Calculated properties

formula, functional, remark, log10 kf(200 °C) in s⁻¹, log10 kf(300 °C) in s⁻¹, log10 kf(400 °C) in s⁻¹, "log10 of the site-normalized backward rate constant in s⁻¹ at unit coverages, 300 °C"
reaction Mo((CH3)3CN)2(N(CH3)2)2(NH2)* → Mo((CH3)3CN)2(N(CH3)2)2* + NH2* on Mo/N-terminated β-Mo2N(001), harmonic transition-state theory on optB88-vdW//rev-vdW-DF2, the same calculation in rev-vdW-DF2 missed its lab check on barriers, 9.6, 10.3, 10.8, -0.4